Compound, Symmetry, System, Theory, Remark, Result
Ni3Si, Pm-3m, "dissolved Re, rich limits set by the pure elements or spontaneous vacancies, ignoring other compounds", r²SCAN, not checked against measurements, "activation energy for interstitial diffusion at equilibrium under Ni-rich conditions, referenced to the most stable site 5.81 eV; activation energy for interstitial diffusion at equilibrium under Si-rich conditions, referenced to the most stable site 5.40 eV"
an O vacancy near the interface of Al2O3 on In0.5Ga0.5As(110), -, "0.8 Å into the amorphous Al2O3 from interface 2, the lower (110) face of In0.5Ga0.5As against Al2O3, at a site bonded to 2 Al + 1 Ga, Fermi level at the VBM of In0.5Ga0.5As, against O2 molecules", HSE, one site in one model; not converged with the cell's size; not checked against measurements, defect formation energy in charge state -2 7.50 eV
a single Pt adatom at an A step (with a square microfacet) of Ir(111), -, -, r²SCAN+rVV10, this method missed its lab check on metal adatoms, "step-foot adsorption energy, E_ads = E(slab+atom) − E(slab) − E(atom) -6.479 eV"
aluminum nitride, -, "K_Al, net spin 0 μB at charge +2 and 1 μB at charge +1", r²SCAN, the spin is unsure; may be a broken-symmetry spin state; this method missed its lab check, charge-state transition level (2+/1+) referenced to the VBM 0.16 eV; charge-state transition level (2+/1+) under the CBM 4.75 eV
Ni2Al3, P-3m1, "Cl trapped at a vacancy of Ni, Cl next to 4 Al", RPBE on rescaled r²SCAN geometries, "not checked against measurements; the lowest interstitial has a host atom off its site, which may take a high barrier to reach; in the undisturbed crystal it would dissolve less, bind to vacancies much more strongly and perhaps move faster", "interstitial Cl–vacancy binding energy without zero-point correction (positive = attractive) 1.28 eV; vacancy trap binding energy for the chlorine interstitial (attraction positive, r2SCAN ZPVE included) 1.28 eV"
TaCl5/α-cristobalite SiO2(101) with 4.9 F nm⁻², -, "coverage 0.61 per nm², intact", r²SCAN+rVV10, -, shortest bond length between an Ta atom of the adsorbate and an F atom of the surface 2.50 Å; largest change in Ta-Cl bond length on adsorption 0.049 Å
"OH adsorbed on hydroxylated α-Al2O3(0001), with 5.1 terminal OH and 5.1 bridging OH per nm²", -, "coverage 0.73 per nm², reacted: OH2 (with H from the surface, on Al)", RPBE-D3//r²SCAN+rVV10, not checked against measurements; other products may be lower, "ΔE_ads, reactive, from the gas phase (exothermic < 0) -1.30 eV"
monoclinic hafnia, -, "Ba_Hf–H_i complex, net spin 1 μB at charge 0 and 0 μB at charge -1, in a metastable form at charge -1", DD-r²SCAN, one charge is never the lowest (negative U); such values missed their lab check, "structural relaxation energy of the q = 0 state from the atomic positions of the q = -1 state 1.31 eV; electron–phonon coupling strength (Huang–Rhys factor) in charge state 0, from the geometry of charge state -1 56; effective mode energy in charge state 0, one-dimensional 0/-1 configuration coordinate 20 meV; structural relaxation energy of the q = -1 state from the atomic positions of the q = 0 state 1.71 eV; electron–phonon coupling strength (Huang–Rhys factor) in charge state -1, from the geometry of charge state 0 70; effective mode energy in charge state -1, one-dimensional 0/-1 configuration coordinate 21 meV"